First-principles data

Formula  Symmetry  Case  Functional  Remark  Result
Si2N2O  Cmc21  Al on Si's site, charge +1, spin 1, about C1 symmetry, nucleus: Si with 1 O at 1.60 Å and 3 N at 1.70 to 1.77 Å, 1.77 Å from the atom with the most spin  DD-PBE0 on HSE06 geometries  the isotropic part lacks core polarization  isotropic hyperfine constant a(²⁹Si) 14.1 MHz; A$_{dip}$(²⁹Si) (A∥ = A$_{iso}$ + 2A_dip) 0.27 MHz
reaction SiH3Cl* → SiH2Cl* + H* on Si-terminated ZrSi2(021) (axes c < a < b)  -  -  optB88-vdW//rev-vdW-DF2  the same calculation in rev-vdW-DF2 missed its lab check; DFT didn't follow the whole path  reaction barrier measured from the adsorbed reactant 0.32 eV; transition-state energy referenced to the vapor-phase reactant -0.19 eV
a-In–Ga–Zn–O with cation ratio In:Ga:Zn = 5:1:3  -  O atom (bonded to 3 In and 1 Zn; to 3 In without the defect; 3.87 Å from the defect) at interstitial H (charge +1; as a hydroxyl; nearest metals Zn at 2.4 Å, In at 2.6 Å, Ga at 2.6 Å, In at 2.8 Å and In at 3.1 Å)  HSE06 on r2SCAN geometries  such values missed their lab check; a learned potential made the glass; the sign means little, as η is near 1  C_Q(¹⁷O) -2.75 MHz
bare W(110) slab  -  reaction Ru(EtCp)2 → C14H17Ru* + H* (by C-H scission; Ru(EtCp)2 = bis(ethylcyclopentadienyl)ruthenium) at a full inhibitor layer of (dimethylamino)trimethylsilane (bound by SiMe3(NMe2) → SiC5H14N* + ½ H2; 2.0 per nm²), 10 Pa gas pressure, 1.48 nm² cell  transition-state theory on rev-vdW-DF2//r2SCAN+rVV10  not checked against measurements; the inhibitors move aside, over an unknown barrier; with estimated vibrations  Arrhenius activation energy for reaction from the adsorbed state (250 °C) 1.27 eV; log10 of the forward rate constant from the adsorbed state (s⁻¹) at 250 °C 0.4; base-10 logarithm of the reverse rate coefficient in s⁻¹ at 250 °C -0.7; log10 of the reaction probability per impingement at T = 250 °C -13.3
bare NiSi(010), in the setting Pnma, whose b is the shortest axis  -  surface Ni atom (bonded to 4 Si, and to C and Al of the adsorbate; 0.2 Å above the adsorbate-free surface's top heavy atom) beside reacted AlEt3 (split into C4H10Al (on Ni) and C2H5 (on Si)), coverage 0.89 per nm²  PBEsol ΔSCF on r2SCAN+rVV10 geometries  its lab check passed, but had no case like this; the thin slab distorts; the surface is metastable, as it has a lower form; its calibration, in a metal, may not carry over; other products may be lower  nickel 2p3/2 electron binding energy below the Fermi level after calibration against a single experimental peak 853.16 eV
gaseous GaMe3(SMe2)⁻  -  doublet, in loosely held pieces, anion of: (dimethyl sulfide)trimethylgallium  ωB97X-D3(BJ)  -  zero point energy (ZPE) 4.796 eV
anion bond dissociation (SO⁻ → O + S⁻, gas phase)  -  -  ωB97M-V//ωB97X-D3(BJ)  not checked against measurements  energy change on dissociation at 0 K 4.40 eV
LaNiZn  P$\bar{6}$2m, #189  at the r2SCAN equilibrium geometry  GGA-PBEsol  -  average Fermi velocity 3.78 ×10⁵ m/s